{"formula": "lanthanum rhodium antimonide (La2Rh4Sb3)", "sg": "#64", "xc": "r2SCAN", "mean Bader atomic volume of lanthanum [Å³]": 21.1, "mean Bader atomic volume of rhodium [Å³]": 19.8, "mean Bader atomic volume of antimony [Å³]": 21.4}